Simulation summary

compound & symmetry & functional & interchain binding energy [meV/Å] & E$_{chain}$ − E$_{bulk}$ per unit length (free chain vs. most stable solid) [meV/Å] \\
\hline
As$_{2}$Te$_{2}$S & C2/m, no. 12 & rev-vdW-DF2 & 390 & 390 \\
GeSe2 & Ibam & rev-vdW-DF2 & 130 & 165.4 \\